Computed values

Crystal & Case & Theory & Remark & Gibbs energy change at 25 °C on going from the structure at the foot of the ωB97M-V barrier to the one at its top [kJ/mol] \\
\hline
Si(SiH$_3$)$_3$–Br + HF reaction in water (Si–Br cleavage, cluster model of Si following a halogen etch) & 1 further explicit water, etchant at 1 mol/L, associative path & B3LYP-D4/C-PCM & this method missed its lab check; rough, as its top isn't a saddle & 92.9 \\